Simulation summary

DFT (PBEsol) predicts that the band of the symmetric La-F stretch of F bonded to two La (mixed with the antisymmetric La-F stretch of F bonded to four La; antisymmetric La-F stretch of F bonded to three La; one mode per cell) on fluorinated hexagonal La2O3(0001), with 15.0 F per nm² (cell covering 1.2 square nanometres) (remark: not checked against measurements; one of several forms of this termination; less sure, as it couples to atoms that were held; rough, from few k-points) has an IR intensity per cell summed over both in-plane directions of 10 km/mol. TASK gives a near-interface V_Al in a pseudomorphic Al0.25Ga0.75N/GaN(0001) heterostructure (interface 1 (Ga-polar (0001) GaN vs Al0.25Ga0.75N), 4.2 Å into Al0.25Ga0.75N, 4 N nearest neighbours) (remark: one site in one model; the defect moves or rebonds away from this site; a broken-symmetry spin state; the same calculation in HSE06 missed its lab check) a U_eff = E(q+1) + E(q−1) − 2E(q) at q = +2 of -0.87 eV and a U_eff = E(q+1) + E(q−1) − 2E(q) at q = +1 of 0.31 eV. r2SCAN meta-GGA gives B substituting for Mg complexed with Ti substituting for Mg in B1 MgO (charge +1, C1 symmetry, local vibrational mode: the 2nd highest of 4) (remark: its lab check passed, but had no case like this) a harmonic vibrational frequency of 1134 cm⁻¹ and a harmonic vibrational frequency with the defect's ¹¹B replaced by ¹⁰B of 1175 cm⁻¹. r2SCAN+rVV10 on rev-vdW-DF2 geometries predicts that an ordered monolayer of the carboxylic acid C13H10O2 (R-COOH → RCOO* + H*, R = biphenyl-4-yl, H* on a surface anion) on uncovered (110) surface of SnO2 with the rutile structure (3.11 molecules per square nanometre, with 2 in the computational cell) (remark: this kind of calculation missed its lab check; sensitive to the slab's thickness; such changes were mostly too negative) has a coating-induced vacuum level shift without band bending of -2.18 eV. HSE06 hybrid DFT predicts that a single vacancy complexed with an interstitial H atom in diamond-cubic Ge in Fd-3m (lowest formation energy configuration for each q) has a lowest principal value of the elastic dipole tensor for q = -2, EF = E_VBM (positive = expansive) of -10.2 eV, a middle eigenvalue of the elastic dipole tensor, charge state -2, EF at the valence band maximum (positive for lattice expansion) of -1.9 eV and a P1 in the -2 charge state for EF = Ev (elastic dipole principal values ordered P1 ≥ P2 ≥ P3, positive for dilatation of the crystal) of -0.6 eV. r2SCAN meta-GGA predicts that a Zn atom (bonded to 4 O; 3.74 Å from the defect) at an O vacancy with one H 2.4 Å away (charge -1; as H on metal; the missing O was bonded to 1 Ga and 3 Zn; the metals nearest to the vacant site are Zn at 1.6 Å, Ga at 1.8 Å, Zn at 2.0 Å, Zn at 2.5 Å and Zn at 3.5 Å) in amorphous gallium-zinc oxide (1:2 Ga:Zn) (remark: such values missed their lab check; a learned potential made the glass; metals trap two of the electrons, and in HSE06 such forms are almost never as stable as charge +1) has a ⁶⁷Zn quadrupolar coupling constant C_Q of 24.4 MHz and an asymmetry parameter of the nuclear quadrupole interaction of 0.57. r2SCAN with HSE06 band edges gives P on Mg's site in MgZn7Se8 in F-43m (an ordered alloy) a zero-phonon line for hole capture in charge state 0 of 1.65 eV, a relaxation energy for hole capture in charge state 0 of 0.82 eV, a ⟨ħω⟩ (h⁺ capture, initial q = 0) of 11 meV, a lower bound to the Huang-Rhys S factor for hole capture at a centre in charge state 0 of 77.6, a classical barrier for nonradiative hole capture in charge state 0 of 0.21 eV and an emission linewidth at room temperature for hole capture by the 0 charge state of 0.49 eV. r2SCAN+rVV10 gives a surface Hf atom (bonded to 5 O and N, and to F of the adsorbate; 1.1 Å below the adsorbate-free surface's top heavy atom; one of 2 alike) beside reacted hexafluorobutadiene (split into C4F5 (on O) and F (on Hf)) on aminated monoclinic HfO2(001), with 3.8 bridging NH2 and 3.8 bridging OH per nm² (coverage 0.95 per nm²) (remark: the surface is metastable, as it has a lower form; other products may be lower) a minimum Hf–O bond length of 1.98 Å, a longest Hf-O bond distance of 2.30 Å, a hafnium–nitrogen bond length of 2.21 Å and a r(Hf_surf–F_ads) of 2.17 Å. r2SCAN meta-GGA gives interstitial O diffusion in hexagonal HfB2 in P6/mmm (O in 2-fold B coordination at the rate-determining saddle point for three-dimensional diffusion) (remark: rough, from a coarse k-mesh) a relaxation volume of 11.2 Å^3. r2SCAN molecular dynamics predicts that the recoil ejection of O from the surface of chlorinated rutile TiO2(110), with 2.6 terminal Cl and 2.6 bridging Cl per nm² (primary knock-on atom O, 1.26 Å deeper than the outermost atom, 2 O–Ti bonds to the slab, directed along the normal toward vacuum, 1.15 nm² cell, 0 K) (remark: not checked against measurements) has an estimated kinetic energy remaining in the outward motion of O once free of the surface, given a recoil of 8.582 eV of 0.29 eV and an estimated kinetic energy remaining in the outward motion of O once free of the surface, given a recoil of 11.32 eV of 3.15 eV. RPBE gives Mn substituting for Cu at the Σ5 (310)[001] symmetric tilt grain boundary in θ-CuAl2 (solute concentration per unit boundary area: 1.1 nm⁻²) (remark: not checked against measurements; may include another fault beside the boundary; the solute's site lies off the boundary plane) a segregation energy from the same sort of site in bulk CuAl2 (negative if bound) at the most stable site of 0.02 eV. RPBE + transition-state theory with a kT/h prefactor predicts that an In dangling bond (backed by two P and one O) near the interface of HfO2 on In-terminated InP(001) (0.9 Å into the InP from interface 2, the lower cation-terminated (001) face of InP against HfO2, total charge 0, reaction: In-H → bare In + H in a nearby bond) (remark: one path at one site in one model; the bonds that change differ from those named; the products have a lower arrangement; not checked against measurements) has a log10(k_reverse [s⁻¹]) at 125 °C, incl. ZPE of 3.1 and a log10(k_reverse [s⁻¹]) at 400 °C, incl. ZPE of 7.4.